Simulation summary

With r2SCAN+rVV10, we obtain for polar orthorhombic Hf0.5Zr0.5O2 with Si substituting for 6.25% of the cations ((001) layer under equibiaxial strain of -3%, one Hf15Zr15Si2O64 special quasi-random cell, domain-wall-free switching through Pbcm with oxygen displaced across the cation layers) a mean anion travel with respect to the cation sublattice of 0.742 Å and a path-averaged Z* per anion of -1.99 e.
With HSE06 (partly with r2SCAN force constants) + T-matrix and Boltzmann transport, we obtain for O at an interstitial site in cubic BN (charge q = 0, n_def = 1×10²⁰ cm⁻³) (remark: the same calculation in r2SCAN missed its lab check; from a small supercell, whose images affect the defect strongly) an average rate of phonon scattering by defects at 3 THz of 0.20 ns⁻¹, an average rate of phonon scattering by defects at 4 THz of 0.75 ns⁻¹, an average rate of phonon scattering by defects at 6 THz of 8.3 ns⁻¹, an average rate of phonon scattering by defects at 8 THz of 170 ns⁻¹, an average rate of phonon scattering by defects at 12 THz of 95 ns⁻¹ and an average rate of phonon scattering by defects at 16 THz of 100 ns⁻¹.
With rev-vdW-DF2 on r2SCAN+rVV10 geometries, we obtain for the reaction Si-C + NH3 → Si-NH2 + H-C of one molecule with one Si-C bond in hydrogenated amorphous silicon carbonitride (SiCN:H) with 21% H (modelled as Si46N32C26H28) (at one 1.91 Å bond picked for a low product, with the attacked Si bonded to 2 N and 2 C, and the leaving C to 1 H and 3 Si at angles of 84°, 114° and 122° to the bond) (remark: barely checked against measurements; the glass is a bond-switching model; this glass's gap and easiest reactions may be those of defects; probably about 0.2 eV too low, to judge by coupled cluster on molecules) an ETS (vs. free gas + empty glass) of 1.29 eV and a barrier height from the molecule's lowest-energy configuration adjacent to the bond of 0.68 eV.
With r2SCAN on r2SCAN+rVV10 geometries, we obtain for a B atom (bonded to 3 Cl, and to O of the surface) of intact adsorbed BCl3 on bare α-Al2O3(0001) (coverage 0.73 per nm²) (remark: at best metastable, as a reacted form is lower; a bond of the surface opens) an atoms-in-molecules (AIM) charge on B in the ground state of 2.12 e, a Bader charge on core-ionised B, counting the hole's positive charge of 1.07 e and a Bader electrons gained by the adsorbate upon core-hole creation (overestimates the charge transfer) of 0.50.
Calculations on CH2CO dissociation into CH2 and CO on the Si-terminated (011) surface of MnP-type RhSi (lattice axes b < a < c) with harmonic transition-state theory on r2SCAN+rVV10//rev-vdW-DF2 (remark: the same calculation in rev-vdW-DF2 missed its lab check on barriers) yield a log₁₀ of the forward rate constant kf (s⁻¹) at 200 °C of 2.3, a log₁₀ of the forward rate constant kf (s⁻¹) at 300 °C of 4.4, a log₁₀ of the forward rate constant kf (s⁻¹) at 400 °C of 5.8, a log10 kb (s⁻¹ per site, unit coverages) at 300 °C of 6.0 and a log10 of the probability of reaction per surface impingement from the gas at 300 °C of 0.0.
With r2SCAN+rVV10, we obtain for a Si atom (in Cl2Si; bonded to 2 Cl, and to 2 Ru of the surface) of reacted Si2Cl6 (split into Cl3Si2 (on Ru) and 3 × Cl (on Al and Ru)) on clean RuAl(110) (1.00 nm⁻² coverage) (remark: other products may be lower) a shortest Si–Cl bond of 2.09 Å, a length of the longest silicon–chlorine bond of 2.10 Å, a minimum Si–Ru bond distance to the substrate of 2.32 Å, a maximum Si–Ru bond distance to the substrate of 2.37 Å and a z coordinate relative to the highest non-hydrogen atom of the slab without adsorbate of 2.0 Å.
Calculations on an O atom (in C5O5W; bonded to C; O-C 1.14 Å) of reacted W(CO)6 (split into C5O5W (on Si) and CO (on Si)) on bare (100)-oriented silicon surface with asymmetric dimers in a primitive (2×2) pattern (0.85 nm⁻² coverage) with r2SCAN+rVV10 (remark: other products may be lower) yield a z coordinate relative to the highest non-hydrogen atom of the slab without adsorbate of 3.6 Å.
With rev-vdW-DF2, we obtain for H2 adsorbed on Al/Rh-terminated RhAl(110) (remark: this method missed its lab check on binding energies) an adsorption free energy in the harmonic approximation at 200 °C and 10 Pa of 0.44 eV, an adsorption free energy in the harmonic approximation at 300 °C and 10 Pa of 0.63 eV and an adsorption free energy in the harmonic approximation at 400 °C and 10 Pa of 0.83 eV.
With harmonic transition-state theory on rev-vdW-DF2, we obtain for the reaction NH3* + O* → NH2* + OH* on Al-terminated Al3Ta(110) (remark: this method missed its lab check on barriers) a log10 of the forward rate constant in s⁻¹ at 200 °C, per site at unit coverages of 8.0, a log10 of the forward rate constant in s⁻¹ at 300 °C, per site at unit coverages of 8.6, a log10 of the forward rate constant in s⁻¹ at 400 °C, per site at unit coverages of 9.0 and a log10 kb (s⁻¹ per site, unit coverages) at 300 °C of 7.4.
Calculations on an isolated Cu adatom at an Si-alloyed close-packed step edge on Cu(100) (Si in alternate edge sites) with transition-state theory on RPBE with r2SCAN+rVV10's prefactor (remark: the same calculation in r2SCAN+rVV10 missed its lab check on barriers; the added element's arrangement is assumed; the prefactor is assumed, and may be tenfold off) yield a push-out rate per path for descending the step at 25 °C of 21000 s⁻¹, a push-out rate per path for descending the step at 100 °C of 950000 s⁻¹, a push-out rate per path for descending the step at 250 °C of 7.3e+07 s⁻¹ and a push-out rate per path for descending the step at 400 °C of 8.2e+08 s⁻¹.
With r2SCAN, we obtain for an added chlorine atom in amorphous Ti35Si22N43 (in one cell, at the most stable site, with nearby atoms Ti 2.51, Ti 2.56, Ti 2.70, Ti 3.05, Ti 3.09 Å away, without zero-point energy) (remark: not checked against measurements; the glass itself settled at a site, which makes this unsure; a most stable site has a host atom moved to another place, and a lower one may have been missed; a learned potential made the glass) a solution energy E_sol at the lowest-energy site (per atom, referenced to Cl2 gas) of -2.83 eV.
With PBE0-D3(BJ), we obtain for gaseous SeMe(SiMe3) a molecular dipole moment of 1.74 D, an E(HOMO) of -6.18 eV, a calculated frontier orbital energy gap of 5.86 eV, a ZPE correction to the electronic energy of 391.4 kJ mol⁻¹, a standard molar entropy at 298 K of 431 J/(mol K) and a harmonic frequency of the strongest IR band of 859 1/cm.
With ωB97M-V/SMD//B3LYP-D4, we obtain for the third intermediate in the aqueous cleavage of the In-O bond of In(OH)2(H2O)-OZn(OH)(H2O)2 (a cluster model of an oxide of In, Ga, Zn or Sn, such as IGZO or ITO) by HF2⁻ (3 further explicit waters, etchant at 1 mol/L, a path on which the metal first binds the new group; at this point: with the bond whole and a new group other than water on the metal) an In-O Wiberg bond order (bond to the leaving group) of 0.19, an intrinsic atomic orbital partial charge on the central indium atom of 1.58 e and an IAO charge q(O) of the leaving atom of -0.80 e.
Calculations on wurtzite AlN co-doped with Mg (4.17% of cation sites) and Hf (4.17% of cation sites) (zero external stress, random alloy modelled by one Al44Mg2Hf2N48 SQS) with PBEsol (remark: the same calculation in r2SCAN+rVV10 missed its lab check) yield a squared thickness-mode coupling factor k_t² of 9.8 %.
Calculations on the vacancy-H pair (V_Ge–H_i) in diamond-cubic Ge (spin-polarized, total moment 0 μB at charge state -1 and 1 μB at charge state -2) with HISS (remark: the spin is unsure; such barriers missed their lab check, and real ones can be far lower) yield a classical electron capture barrier at charge -1 from the configuration coordinate diagram of 0.34 eV and a Marcus barrier for electron capture in charge state -1 of 0.48 eV.
With ωB97X-V, we obtain for gaseous triplet NiO(PF3)3 (remark: a species has a lower, rearranged form; a species is a high-lying triplet, not what would really form) a μ of 2.62 D.